DFT results

- Ga2Se2Te in #109, +4.5% (100) biaxial strain, out-of-plane dimension fixed: DFT-r2SCAN min. optical phonon freq. at Γ (imag. as negative) 37.70 cm⁻¹, average high-frequency dielectric constant 5.869, orientationally averaged refractive index in the long-wavelength limit 2.423
- Cd2Be3S2Te3 in R3m: DFT-PBEsol min. optical phonon freq. at Γ (imag. as negative) 26.95 cm⁻¹
- chalcopyrite CuGaTe2, uniaxial strain ε = +1.5% along [110]: DFT-r2SCAN min. optical phonon freq. at Γ (imag. as negative) 59.85 cm⁻¹
- LaCoH6 in #166: DFT-r2SCAN min. optical phonon freq. at Γ (imag. as negative) 98.06 cm⁻¹, average high-frequency dielectric constant 6.494, orientationally averaged refractive index in the long-wavelength limit 2.548, optical birefringence (extraordinary minus ordinary) 0.053
- BaSrF2 in R-3m: DFT-r2SCAN min. optical phonon freq. at Γ (imag. as negative) 75.00 cm⁻¹
- ScRhAu2 in #123, uniaxial strain ε = +3% along [110]: DFT-PBEsol min. optical phonon freq. at Γ (imag. as negative) 98.82 cm⁻¹
- VCr2Rh9 in P-3m1: DFT-PBEsol min. optical phonon freq. at Γ (imag. as negative) 110.4 cm⁻¹
- CeCuGe in P63/mmc, -0.8% biaxial strain in the (0001) plane: DFT-r2SCAN min. optical phonon freq. at Γ (imag. as negative) 64.45 cm⁻¹
- CuBiW2O8 in #1, +0.5% isotropic strain within the (001) plane: DFT-PBEsol min. optical phonon freq. at Γ (imag. as negative) 26.82 cm⁻¹, average high-frequency dielectric constant 6.657, orientationally averaged refractive index in the long-wavelength limit 2.580
- InAlPSb in Pmm2: DFT-HSE06 min. optical phonon freq. at Γ (imag. as negative) 37.69 cm⁻¹
- AlBP2 in #156, uniaxial strain ε = +1.5% along [1-100]: DFT-PBEsol min. optical phonon freq. at Γ (imag. as negative) 118.9 cm⁻¹, orientation-averaged phonon thermal conductivity at room temperature 50.24 W/(m·K), basal-plane (⊥ c) lattice thermal conductivity at room temperature 52.31 W/(m·K), κph ∥ c at room temperature 46.08 W/(m·K), directionally averaged lattice thermal conductivity at room temperature without isotope scattering 50.90 W/(m·K)
- PdSe2 in #14, +1% isotropic strain within the (001) plane: DFT (LDA) min. optical phonon freq. at Γ (imag. as negative) 54.99 cm⁻¹
- LiCaRuGa3 in #160, -0.75% isotropic strain within the (0001) plane: DFT-HSE06 min. optical phonon freq. at Γ (imag. as negative) 113.9 cm⁻¹
- Cs2AuCdI in #129, pressurized to 4 GPa: DFT-r2SCAN min. optical phonon freq. at Γ (imag. as negative) 11.59 cm⁻¹
- ordered Hg0.25Mg0.75S0.5Te0.5 in #156: DFT-PBEsol min. optical phonon freq. at Γ (imag. as negative) 21.99 cm⁻¹
- BaAu2Sn2 in #11: PET-OMat-S (machine-learned potential) min. optical phonon freq. at Γ (imag. as negative) 23.94 cm⁻¹
- ZnSnSb2 in I-42d, -2% uniaxial strain along [110]: SOGGA min. optical phonon freq. at Γ (imag. as negative) 37.59 cm⁻¹
- galena (PbS) in #225, +2% (111) biaxial strain, out-of-plane dimension fixed: PET-OMAD-S (machine-learned potential) min. optical phonon freq. at Γ (imag. as negative) 22.71 cm⁻¹
- HfSi2 in #180: MACE-MPA-0 (machine-learned potential) min. optical phonon freq. at Γ (imag. as negative) 95.92 cm⁻¹
- WMo2AlC2 in #194: DFT-PBEsol min. optical phonon freq. at Γ (imag. as negative) 43.36 cm⁻¹
- ordered TaVW0.5Mo0.5 in #99, lattice fixed to that of Ta2V2WCr: PET-OMat-S (machine-learned potential) min. optical phonon freq. at Γ (imag. as negative) 55.22 cm⁻¹
- BaAg2SiSe4 in #121, +1% isotropic strain within the (001) plane: DFT-HSE06 min. optical phonon freq. at Γ (imag. as negative) 15.26 cm⁻¹
- TaTe4 in #124: DFT-r2SCAN min. optical phonon freq. at Γ (imag. as negative) 47.42 cm⁻¹
- KNa2PO3S in #8, -1.5% (001) biaxial strain, out-of-plane dimension fixed: DFT-PBEsol min. optical phonon freq. at Γ (imag. as negative) 88.92 cm⁻¹, average high-frequency dielectric constant 2.839, orientationally averaged refractive index in the long-wavelength limit 1.685